{"formula": "monoclinic ordered Hf0.5Zr0.5O2", "sg": "P21", "case": "Hf monovacancy", "xc": "r2SCAN with HSE06 band edges", "remark": "further charges may be stable", "number of unpaired spins in charge state -4": 0.00}
{"formula": "trigonal Zn2CaSb2", "sg": "P-3m1", "case": "Co dopant on a Zn site", "xc": "r2SCAN+rVV10 with HSE06 band edges", "remark": "further charges may be stable", "number of unpaired spins in charge state 0": 3, "number of unpaired spins in charge state -1": 2}